hexagonal lanthana (P-3m1, No. 164), Al atom occupying a La lattice site adjacent to an O monovacancy, charge -2, spin 1, on the O site with 4 La at a mean 2.39 Å, about C1 symmetry, nucleus: La with 6 O at 2.38 to 2.85 Å, 3.92 Å from the atom with the most spin
functional: PBEsol on HSE06 geometries
remark: hardly checked against measurements for such a metal; the ground state is unsure; probably depends on the cell's size; the orbital term is left out, and may be large; the isotropic part lacks core polarization
¹³⁹La Fermi contact hyperfine coupling: 35.0 MHz
lanthanum-139 axial hyperfine parameter b (with A∥ = a + 2b): 6.64 MHz